Calculated properties

crystal & space group & theory & result \\
\hline
K$_3$CdNi$_2$F$_9$ & P$\bar{3}$m1 & r2SCAN+U & electron effective mass m$_n$* (density of states) 0.60 m_e; 300 K effective density of conduction-band states N$_C$ 1.2e+19 cm^-3; gap to the next-higher conduction band in the same spin channel 0.48 eV; valence-band separation E$_{v1}$ − E$_{v2}$ within the VBM spin channel 0.00 eV \\
Ba$_3$InRuIrO$_9$ & P6$_3$mc & r²SCAN & electron effective mass m$_n$* (density of states) 13 m_e; 300 K effective density of conduction-band states N$_C$ 1.2e+21 cm^-3; gap to the next-higher conduction band in the same spin channel 0.00 eV; hole effective mass m$_p$* 8.0 m_e; hole DOS mass m$_{dh}$ 10 m_e; VB effective density of states at 300 K 8.4e+20 cm^-3 \\
Zn$_3$PI$_2$Br & Pm & r2SCAN+rVV10 & electron effective mass m$_n$* (density of states) 0.23 m_e; 300 K effective density of conduction-band states N$_C$ 2.7e+18 cm^-3; CB1–CB2 separation 0.85 eV; hole effective mass m$_p$* 0.56 m_e; hole DOS mass m$_{dh}$ 1.3 m_e; VB effective density of states at 300 K 3.5e+19 cm^-3 \\
Rb5BrCl4 & C2/m & r2SCAN+rVV10 & electron effective mass m$_n$* (density of states) 0.42 m_e; 300 K effective density of conduction-band states N$_C$ 6.8e+18 cm^-3; CB1–CB2 separation 1.54 eV; hole effective mass m$_p$* 5.0 m_e; hole DOS mass m$_{dh}$ 6.6 m_e; VB effective density of states at 300 K 4.3e+20 cm^-3 \\
ErMo$_2$SbO$_9$ & C2/c & r²SCAN & electron effective mass m$_n$* (density of states) 3.4 m_e; 300 K effective density of conduction-band states N$_C$ 1.5e+20 cm^-3; CB1–CB2 separation 0.04 eV; hole effective mass m$_p$* 13 m_e; hole DOS mass m$_{dh}$ 9.1 m_e; VB effective density of states at 300 K 6.9e+20 cm^-3 \\
CaLaFeTiO$_6$ & Pc & r2SCAN+U & electron effective mass m$_n$* (density of states) 3.7 m_e; 300 K effective density of conduction-band states N$_C$ 1.8e+20 cm^-3; gap to the next-higher conduction band in the same spin channel 0.00 eV; hole effective mass m$_p$* 3.9 m_e; hole DOS mass m$_{dh}$ 3.4 m_e; VB effective density of states at 300 K 1.6e+20 cm^-3 \\
LiCoPO4 & C2/c & r2SCAN+U & electron effective mass m$_n$* (density of states) 21 m_e; 300 K effective density of conduction-band states N$_C$ 2.4e+21 cm^-3; gap to the next-higher conduction band in the same spin channel 0.00 eV; hole effective mass m$_p$* 4.2 m_e; hole DOS mass m$_{dh}$ 5.2 m_e; VB effective density of states at 300 K 2.9e+20 cm^-3 \\
K$_3$ScNp$_2$Te$_6$ & C2/m & r2SCAN+rVV10 & electron effective mass m$_n$* (density of states) 1.7 m_e; 300 K effective density of conduction-band states N$_C$ 5.7e+19 cm^-3; gap to the next-higher conduction band in the same spin channel 0.05 eV; hole effective mass m$_p$* 1.9 m_e; hole DOS mass m$_{dh}$ 1.7 m_e; VB effective density of states at 300 K 5.3e+19 cm^-3 \\
C$_{16}$H$_{12}$Cl$_2$O$_2$S & P$\bar{1}$ & r2SCAN+rVV10 & electron effective mass m$_n$* (density of states) 8.1 m_e; 300 K effective density of conduction-band states N$_C$ 5.8e+20 cm^-3; CB1–CB2 separation 0.01 eV; hole effective mass m$_p$* 21 m_e; hole DOS mass m$_{dh}$ 11 m_e; VB effective density of states at 300 K 9.1e+20 cm^-3 \\
K$_2$NbCl$_6$ (potassium hexachloroniobate(IV)) & P4/mnc & r2SCAN+rVV10 & electron effective mass m$_n$* (density of states) 2.2 m_e; 300 K effective density of conduction-band states N$_C$ 8e+19 cm^-3; gap to the next-higher conduction band in the same spin channel 0.00 eV; opposite-spin CB edge relative to the overall CB minimum 0.44 eV; hole effective mass m$_p$* 2.7 m_e; hole DOS mass m$_{dh}$ 1.8 m_e \\
Sc$_3$AlO$_6$ & Cmc2$_1$ & r²SCAN & electron effective mass m$_n$* (density of states) 8.6 m_e; 300 K effective density of conduction-band states N$_C$ 6.3e+20 cm^-3; CB1–CB2 separation 0.00 eV; hole effective mass m$_p$* 2.4 m_e; hole DOS mass m$_{dh}$ 6.2 m_e; VB effective density of states at 300 K 3.9e+20 cm^-3 \\
LiTl$_2$AsF$_6$ & Fm$\bar{3}$m & r²SCAN & electron effective mass m$_n$* (density of states) 4.7 m_e; 300 K effective density of conduction-band states N$_C$ 2.6e+20 cm^-3; CB1–CB2 separation 0.31 eV; hole effective mass m$_p$* 3.9 m_e; hole DOS mass m$_{dh}$ 12 m_e; VB effective density of states at 300 K 1e+21 cm^-3 \\